DFT results

| formula | symmetry | functional | energy spacing of the two uppermost valence bands [eV] |
|---|---|---|---|
| Ca2AlO3Br | P4/nmm | r2SCAN+rVV10 | 0.00 |
| Cu2MgSe2 | Pnnm | DFT-r2SCAN | 0.00 |
| Mg₂Cs₂Te₃ | C2/m | r2SCAN+rVV10 | 0.39 |
| YClF₂ | Cmcm | DFT-r2SCAN | 0.60 |
| C₂₄H₂₂O₁₂P₄Rb₂ | P-1 | r2SCAN+rVV10 | 0.14 |
| C9H20LiN3O2S | P-1 | r2SCAN+rVV10 | 0.11 |
| TiAg₃TlTe₄ | P-43m | r2SCAN+rVV10 | 0.00 |
| AlCoO₃ | R-3 | r2SCAN+U | 0.00 |